DFT results

Task: estimate the r2SCAN on PBEsol geometries result for randomly placed Mo atoms on Ir sites in cubic iridium (Fm$\bar{3}$m, no. 225) (5.8 per 100 lattice sites).
Answer: g(E$_{F}$), electronic density of states per atom at the Fermi level 0.82 states/(eV atom)

Q: What does GGA-PBEsol give for the band of the Mo-O stretch of OH bonded to Mo (one mode per cell) at the reacting site after the step O-MoO2Cl* + H2O → O-MoO2(OH)* + HCl (earlier: MoO2Cl2 binds at O-H and loses Cl as HCl) on hydroxylated ($\bar{1}$11) surface of monoclinic HfO$_{2}$ with 2.3 terminal OH/nm² and 2.3 bridging OH/nm² (1.3 nm² cell) (remark: the product may have lower forms)?
A: The average interatomic distance in the bonds that stretch is 1.871 Å.

Task: estimate the rev-vdW-DF2 result for the band of the rock of CH3 bonded to N (mixed with the antisymmetric deformation of CH3 bonded to N; the highest in wavenumber of 3 such; 3 modes per cell) at the reacting site after the step Zn-O-H* + Hf(NMe2)4 → Zn-O-Hf(NMe2)3* + HNMe2 (earlier: ZnMe2 binds at O-H and loses Me as CH4, then H2O replaces the grafted group's Me with OH, releasing CH4) on α-cristobalite SiO$_{2}$(101) surface with 4.9 single silanol groups per nm² (1.6 nm² cell) (remark: such values missed their lab check in r2SCAN+rVV10; the product may have lower forms).
Answer: intensity-weighted band center in the harmonic approximation 1237 cm-1

Q: What does HSE06 hybrid DFT give for Mn on Ti's site in anatase TiO2 (I41/amd) (charge 0, spin 3/2, about D2d symmetry, nucleus: Mn with 6 O at 1.89 to 1.90 Å, part of the defect and with the most spin) (remark: transition-metal guests' couplings missed their lab check; the orbital term is left out, and may be large)?
A: The ⁵⁵Mn Fermi contact parameter is -130 MHz and the axial hyperfine constant b(⁵⁵Mn) (A∥ = A$_{iso}$ + 2b) is 0.42 MHz.

Q: What does ωB97M(2) with measured sublimation enthalpies give for the reaction Cu(hfac)(cod)(g) + 8 O3(g) + 5/2 H2(g) → Cu(s) + cod(g) + 5 CO2(g) + 8 O2(g) + 6 HF(g) (cod: 1,5-cyclooctadiene, hfac: hexafluoroacetylacetonate) (remark: the same calculation in ωB97M-V missed its lab check)?
A: The ΔH$_{rxn}$(298 K) is -34.76 eV.

Q: What does r2SCAN meta-GGA give for an O atom (neighbours Ga at 1.90 Å (which has 4 O), Ga at 2.02 Å (5 O), In at 2.04 Å (4 O); 3.97 Å from the defect) at an O vacancy (charge +2; the missing O was bonded to 3 Ga; nearest metals Ga at 2.1 Å, Ga at 2.4 Å, Ga at 2.5 Å, In at 3.2 Å and Ga at 3.3 Å) in amorphous In-Ga oxide (In:Ga = 1:2) (remark: not checked against measurements; a learned potential made the glass; without the cell's charged background, about 0.2 eV higher per unit of positive charge; with the core hole its sign may differ)?
A: The initial-state O 1s core-level shift (CLS) from the mean O binding energy in the defect-free film is 0.29 eV and the O 1s binding energy shift without final-state effects, relative to the same atom in the absence of the defect is 0.96 eV.

Task: estimate the ωB97M(2) with measured sublimation enthalpies and rev-vdW-DF2's formation energy of the solid result for the reaction Ni(acac)2(g) + SiH4(g) → NiSi(s) + 2 Hacac(g) + H2(g) (Hacac: acetylacetone (enol), acac: acetylacetonate) (remark: the same calculation in ωB97M-V missed its lab check).
Answer: ΔH$_{rxn}$(298 K) -1.12 eV

Q: What does PBEsol ΔSCF on r2SCAN+rVV10 geometries give for a C atom (bonded to 2 H, N and C) of intact adsorbed HNEtMe on clean (100)-oriented TiN surface (coverage 0.86 per nm²) (remark: not checked against measurements; the hole is probably overscreened in this small cell)?
A: The core-level C 1s binding-energy shift (relative to C bonded to 2 H, N and C in gaseous HNEtMe, after adding the adsorbate-free surface's work function) is -1.31 eV.